First-principles data

Mo3S2Se2Te2 (P3m1) by r2SCAN+D3(BJ) -> theoretical energy band gap 0.00 eV
PNO2Cl6 (C2/m) by mBEEF (remark: doubtful) -> hole effective mass mh* harmonically averaged over directions 2.461 m₀